DFT results

1. C14H10Br2 (P21/c), at 0.5 GPa: DD-RSH-CAM calculated minimum direct energy gap 6.116 eV
2. orthorhombic Ru4Ni5Pt (Amm2): DFT-PBEsol E_form 0.1 eV/atom
3. tetragonal K2IrCl2Br4 (I4/mmm): DFT-r2SCAN density of states within about 0.2 eV of the Fermi energy 0.559 states/eV per atom, spin polarization near the Fermi level -89.15 %, maximum spin magnetic moment on a single atom 0.614 Bohr magnetons
4. triclinic C6H6N2O2S (P-1): r²SCAN+D3(BJ) E_form -0.2 eV/atom
5. tetragonal Ce2Se2BrCl (P-4m2), +1% uniaxial strain along [001]: DFT-r2SCAN density of states within about 0.2 eV of the Fermi energy 2.887 states/eV per atom, spin polarization near the Fermi level 99.84 %, maximum spin magnetic moment on a single atom 0.946 Bohr magnetons, σ_uniaxial (tensile > 0) 1.087 GPa
6. monoclinic SrWO4 (P2/c), +3% uniaxial strain along [001]: DFT-HSE06 calculated minimum direct energy gap 4.805 eV
7. trigonal Sb2AlNAs2 (P-3m1): OFR2 density of states within about 0.2 eV of the Fermi energy 0.248 states/eV per atom
8. In4PAsSb2 (P-4m2): DFT-r2SCAN calculated band gap E_g 0.0 eV
9. CoNi (R-3m): DFT-HSE06 (remark: doubtful: it includes the strain energy of another functional's geometry) energy per atom referenced to the P4/nmm structure -57.21 meV per atom
10. tetragonal BaNi3Si (P4/nmm): DFT-HSE06 volume 17 Å3/atom
11. wurtzite-stannite Cu2ZnSiSe4, at 1.5 GPa: DFT (LDA) calculated minimum direct energy gap 0.619 eV [expt.: Cu2ZnSiSe4 (wurtz-stannite, Pmn21) at ambient pressure: smallest direct gap 2.35 eV (300 K)]
12. cubic SrP (Fm-3m): r²SCAN+D4 (remark: doubtful: it includes the strain energy of another functional's geometry) energy per atom referenced to the C2/m structure 249.1 meV per atom
13. trigonal Hf2S3Te (P3m1): rev-vdW-DF2 E_form -1.5 eV/atom
14. monoclinic SrYAuS3 (P2_1/m): MACE-MPA-0+D3(BJ) (machine-learned potential) K_0 58 GPa
15. Ga4N2PAs (Cm), +2.25% shear strain between [010] and [100]: PET-OMat-S (machine-learned potential) energy relative to the unstrained structure 1.310 meV per atom, shear stress 1.080 GPa
16. tetragonal CoRhNi4Zn2C2 (I4/mmm): DFT-PBEsol (remark: without LO-TO splitting) highest phonon wavenumber at q = 0 (without LO–TO splitting) 824 cm⁻¹
17. monoclinic TiZr2S5Se (Cm), -2.25% biaxial strain in the (001) plane: r²SCAN+D3(BJ) photon energy at which the absorption coefficient reaches 10 μm⁻¹ 1.455 eV, 589 nm reflectivity 39.74 %, RI at 589 nm 3.645, optical extinction coefficient at a wavelength of 589 nm 1.619, RI at 193 nm 1.974, optical extinction coefficient at a wavelength of 193 nm 1.913
18. orthorhombic HfVNi4Si4 (Cmmm): DFT-r2SCAN (remark: doubtful: a missing or small moment may come from starting with too little spin, or none) volume 13 Å3/atom
19. monoclinic C7H4NiO2S7 (C2/c), at 2 GPa: DFT-r2SCAN effective mass of electrons 3.01 mₑ
20. orthorhombic WNb2Pt (Amm2): HSE03 calculated band gap E_g 0.0 eV
21. tetragonal HfHgGa2 (P4/mmm): DFT-PBEsol volume 18 Å3/atom
22. PtRu2NiGe4 (Pm): WC (remark: doubtful: it includes the strain energy of another functional's geometry) E_form -0.3 eV/atom
23. monoclinic C18H16S2 (P2_1/c), at 3 GPa: SCC-DFTB+LJ (tight binding) (remark: doubtful) effective mass of electrons 5.62 mₑ
24. In2Ga2AlSb5 (C2221): PET-OMat-S (machine-learned potential) volume 33 Å3/atom